Calculated properties

Q: What does revTPSS give for Cs3Mg3Br5Cl4 in P-1 (remark: doubtful: it includes the strain energy of another functional's geometry)?
A: The energy of mixing from CsMgCl3 and CsMgBr3 in the R-3m structure is 4.114 meV/atom.